Calculated properties

compound; case; theory; remark; C 1s XPS peak position on a binding-energy scale zeroed at the adsorbate-free surface's vacuum level and calibrated with one measured line [eV]
a-SiO2 (4.1 Si-CH3/nm²); "surface C atom (bonded to 3 H, and to O of the adsorbate; 1.2 Å below the adsorbate-free surface's top heavy atom) beside reacted atomic O (turned into CH3O (with CH3 from the slab, on Si)), adsorbate coverage of 0.69 per nm²"; r2SCAN ΔSCF on r2SCAN+rVV10 geometries; "its lab check passed, but had no case like this; one small patch, and a learned potential made the glass; other products may be lower"; 291.45